{"compound": "Ta3Ru4O14", "space_group": "P4_2/mnm, #136", "method": "DFT-r2SCAN", "bulk modulus [GPa]": 257}
{"compound": "Sc4EuO6", "space_group": "Cmcm, #63", "method": "DFT-r2SCAN", "magnetic moment [μB per atom]": 0.00}
{"compound": "LaNi2Ir3", "space_group": "P6/mmm", "system": "(10-10) surface, no spin", "method": "DFT-r2SCAN", "surface energy [J/m²]": 2.27}
{"compound": "MgCsSiTe3", "space_group": "P-31m, #162", "system": "(0001) surface plane", "method": "HSE06, as a correction to r2SCAN+rVV10", "ionisation energy by HSE06 [eV]": 2.18, "electron affinity by HSE06 at the most stable face [eV]": -0.37}
{"compound": "MoGa2", "space_group": "P6222", "method": "DFT-HSE06", "density [g/cm³]": 8.57, "energy above competing phases [meV/atom]": 166}
{"compound": "UCe6O12", "space_group": "R-3, #148", "method": "DFT-r2SCAN", "bulk modulus [GPa]": 141}
{"compound": "Zr2MgN3", "space_group": "I4/mmm, #139", "system": "(0 0 1) surface plane, sites: 1", "method": "RPA, on RPBE's structures", "adsorption energy of H in the RPA [eV]": 0.95}
{"compound": "GaSi3C3N", "space_group": "Amm2, #38", "method": "G0W0 from r2SCAN (with r2SCAN's spin-orbit coupling added)", "calculated least direct gap by G0W0 with spin-orbit coupling [eV]": 2.67, "calculated excess of the least direct gap over the band gap by G0W0 with spin-orbit coupling [eV]": 0.01}
{"compound": "GaZr6N4", "space_group": "Cmcm", "method": "DFT-r2SCAN", "shear modulus [GPa]": 106, "Young's modulus [GPa]": 269}
{"compound": "Sr2NbO4", "space_group": "I4/mmm", "system": "(110) surface", "method": "r2SCAN+rVV10", "work function [eV]": 3.09}
{"compound": "SnInPdRhBa", "space_group": "P4/nmm, #129", "method": "DFT-r2SCAN", "magnetic moment [μB per atom]": 0.00}
{"compound": "Ti4Ag2O9", "space_group": "P-3c1, #165", "method": "DFT-PBEsol", "volume [Å³ per atom]": 11.6}
{"compound": "Ti2Pb2N", "space_group": "P-3m1", "method": "DFT-r2SCAN", "magnetic moment [μB per atom]": 0.00}
{"compound": "In3ZnAs3Se", "space_group": "R3m, #160", "method": "r2SCAN+rVV10", "shear modulus [GPa]": 28, "Young's modulus [GPa]": 73}
{"compound": "TaMo2C3", "space_group": "P63/mmc", "method": "DFT-r2SCAN", "density [g/cm³]": 10.70, "energy above competing phases [meV/atom]": 45, "cohesive energy [eV/atom]": 7.30, "states at Fermi level [per eV per atom]": 0.30}
{"compound": "Li3Mn2Al3O8", "space_group": "R-3m", "method": "r2SCAN+U", "magnetic moment [μB per atom]": 0.00}